Simulation summary

When a neutral Mg antisite on the Pt site (Mg(Pt)) (site 3 of 5) in Mg3Pt12Sc (P4/mmm) (32-atom cell, μ_i = μ_i(pure element)) is calculated with HSE06 (remark: doubtful: it includes the strain energy of another functional's geometry), the formation energy is -0.81 eV.
We ran SevenNet-l3i5 (machine-learned potential) on a neutral O vacancy in Y4In2O (I4/mmm) (35-atom cell, from the pure elements) and found that its formation energy is 5.98 eV.
We ran rVV10 on the neutral Se vacancy (V(Se)) in HfS4Se2Zr2 (P-3m1) (63-atom cell, μ_i = μ_i(pure element)) (remark: doubtful) and found that its formation energy is 2.79 eV.
We ran r2SCAN on a neutral Bi antisite on the S site (Bi(S)) in a sheet of Bi2S2Se (35-atom cell, μ_i = μ_i(pure element)) and found that its formation energy is 1.72 eV.
When a neutral Ti antisite on the Hf site (Ti(Hf)) in HfN6Ti5 (P4/mmm) (48-atom cell, μ_i = μ_i(pure element)) is calculated with optB88-vdW (remark: doubtful: it includes the strain energy of another functional's geometry), the formation energy is -0.43 eV.
We ran r2SCAN+rVV10 on a neutral Ta antisite on the Te site (Ta(Te)) (site 3 of 4) in Se2Ta2Te4W (P3m1) (36-atom cell, μ_i = μ_i(pure element)) and found that its formation energy is 2.64 eV.
We ran r2SCAN on a neutral Pb antisite on the Sr site (Pb(Sr)) in PbSe5Sr4 (I4/m) (30-atom cell, μ_i = μ_i(pure element)) and found that its formation energy is 3.44 eV.
We ran PBEsol on a neutral C interstitial defect (C(i)) in Ag5La3Zn6 (C2/m) (28-atom cell, μ_i = μ_i(pure element)) and found that its formation energy is 2.04 eV.
We ran LDA on the neutral Ca vacancy (V(Ca)) in Al3Ca2Cu7 (P2/m) (24-atom cell, μ_i = μ_i(pure element)) (remark: doubtful: it includes the strain energy of another functional's geometry) and found that its formation energy is 3.36 eV.
We ran r2SCAN on the neutral S vacancy (V(S)) in SSe2Y2 (Cmcm) (30-atom cell, μ_i = μ_i(pure element)) and found that its formation energy is 4.73 eV.
When a neutral Ga antisite on the In site (Ga(In)) (site 1 of 5) in Ga2In5PSb6 (Cm) (42-atom cell, μ_i = μ_i(pure element)) is calculated with HSE06 (remark: doubtful: it includes the strain energy of another functional's geometry), the formation energy is -0.07 eV.
We ran HSE06 on the neutral O self-interstitial (O(i)) in FNiO2 (C2221) (32-atom cell, μ_i = μ_i(pure element)) (remark: doubtful: it includes the strain energy of another functional's geometry) and found that its formation energy is -6.62 eV.
We ran r2SCAN on a neutral Pd antisite on the P site (Pd(P)) in PPdSc (Pnma) (24-atom cell, μ_i = μ_i(pure element)) and found that its formation energy is 2.53 eV.
When the neutral Zn vacancy (V(Zn)) (site 2 of 2) in zinc molybdate (C2/m) (24-atom cell, μ_i = μ_i(pure element)) is calculated with PET-MAD-S 1.6 (machine-learned potential), the formation energy is 5.71 eV.
We ran MACE-MPA-0+D3(BJ) (machine-learned potential) on a neutral O interstitial in Sr3GeO5 (P-43m) (36-atom cell, from the pure elements) and found that its formation energy is -0.35 eV.
We ran r2SCAN on a neutral Ca vacancy in Ca2Zn2In (P4/mbm) (30-atom cell, from the pure elements) and found that its formation energy is 2.05 eV.
We ran r2SCAN on the neutral Sc vacancy (V(Sc)) (next to 2 Ag and 6 Al) in AgAl3Sc4 (Pmmm) (32-atom cell, μ_i = μ_i(pure element)) and found that its formation energy is 1.49 eV.
We ran LDA on a neutral Li interstitial defect (Li(i)) in sodium hexafluorotitanate (P-31m) (27-atom cell, μ_i = μ_i(pure element)) (remark: doubtful: it includes the strain energy of another functional's geometry) and found that its formation energy is -1.75 eV.
We ran PBEsol on a neutral Al antisite on the Ca site (Al(Ca)) in AgAl6Ca (P4/mmm) (32-atom cell, μ_i = μ_i(pure element)) and found that its formation energy is 2.40 eV.
When a neutral Ga-on-Mn antisite in Cu2MnGaSe4 (I-42m) (32-atom cell, from the pure elements) is calculated with r2SCAN+rVV10 (remark: doubtful: it includes the strain energy of another functional's geometry), the formation energy is 0.08 eV.
We ran HSE06 on a neutral Ag antisite on the Pt site (Ag(Pt)) in AgMgPdPt (Pmmm) (32-atom cell, μ_i = μ_i(pure element)) (remark: doubtful: it includes the strain energy of another functional's geometry) and found that its formation energy is 0.38 eV.
When a neutral Hf vacancy (site 4 of 4) in Hf3TiC2N2 (C2/m) (48-atom cell, from the pure elements) is calculated with r2SCAN+SOC (remark: doubtful: it includes the strain energy of another functional's geometry), the formation energy is 1.82 eV.
We ran r2SCAN on a neutral C vacancy (next to 3 Si and 1 Sn) in SnSi3C2Ge2 (P3m1) (32-atom cell, from the pure elements) and found that its formation energy is 0.24 eV.
When the neutral Cu vacancy (V(Cu)) (next to 2 Au, 6 Cu and 4 Pt) in AuCu5Pt2 (I4/mmm) (32-atom cell, μ_i = μ_i(pure element)) is calculated with PET-OMat-S (machine-learned potential), the formation energy is 1.14 eV.
We ran PET-OMAD-S (machine-learned potential) on the neutral Si vacancy (V(Si)) in Sc4SiTe3 (P2/c) (32-atom cell, μ_i = μ_i(pure element)) and found that its formation energy is 3.04 eV.
We ran r2SCAN+D4 on a neutral As interstitial in Cs2As3 (Fmmm) (30-atom cell, Cs-rich) (remark: doubtful: it includes the strain energy of another functional's geometry) and found that its formation energy is 1.89 eV.
When the neutral Ta vacancy (V(Ta)) in Pt2RuTa (P4/mmm) (32-atom cell, μ_i = μ_i(pure element)) is calculated with r2SCAN, the formation energy is 3.42 eV.
We ran PBEsol on a neutral Fe vacancy (site 2 of 2) in HfFe6Zn6 (C2/m) (26-atom cell, from the pure elements) (remark: doubtful: it relaxed to a cell whose proportions differ from the given one's by over 8%) and found that its formation energy is 1.49 eV.
We ran HSE06 on a neutral Li-on-Cd antisite in LiCdBO3 (P-6) (36-atom cell, from the pure elements) (remark: doubtful: it includes the strain energy of another functional's geometry) and found that its formation energy is 0.94 eV.
We ran MS1 on a neutral Cu antisite on the Rh site (Cu(Rh)) in Cu5Rh4 (I4/mmm) (27-atom supercell, Rh-rich conditions) (remark: doubtful: it includes the strain energy of another functional's geometry) and found that its formation energy is -0.20 eV.
We ran PBEsol on the neutral Al vacancy (V(Al)) (next to 4 Pt and 3 Ru) in Al4NiPt4Ru3 (Cm) (36-atom cell, μ_i = μ_i(pure element)) and found that its formation energy is 3.23 eV.
When a neutral Sn interstitial in ZrTiSnS6 (P3m1) (36-atom cell, from the pure elements) is calculated with r2SCAN+D3(BJ) (remark: doubtful), the formation energy is 1.05 eV.